Computed values

According to r²SCAN+rVV10, the orthorhombic Co2Si (101)/tetragonal ScVO4 (101) interface (remark: this method failed a lab check: work of separation) has a work of separation of 1.31 J/m². At the r²SCAN+rVV10 level, the orthorhombic NiGe (001)/M'-GdTaO4 (001) interface, lattice match 2 shows a shortest distance across of 1.94 Å and an interface dipole of 0.709 eV. At the r²SCAN+rVV10 with HSE06 band edges level, P4/mbm Nb3Si2(100) on I41/a BaWO4(112) (remark: this method failed a lab check: a barrier's change between two metals on one substrate) shows an electron barrier of 1.36 eV and a hole barrier of 4.85 eV. At the r²SCAN+rVV10 level, the hexagonal NbSi2 (10-10)/tetragonal AgInSe2 (101) interface (remark: this method failed a lab check: work of separation) shows a work of separation of 1.56 J/m².